Calculated properties

PBEsol predicts that a 2D form of Bi2S3 has a valence band maximum below the vacuum level of 5.90 eV.